Computed values

formula & case & method & remark & transition level above valence band of amorphous InGaZn4O7 (-1/-2) [eV] \\
\hline
Zn substituting for Hf near the a-HfO2/a-InGaZn4O7 interface & interface 2, depth 1.9 Å into a-HfO2, 8 oxygen neighbors & TASK & one site in one model; a metastable level in HSE06; includes a wider rearrangement of the stack; a charge may be bound only by the small cell; the same calculation in HSE06 missed its lab check & 0.34 \\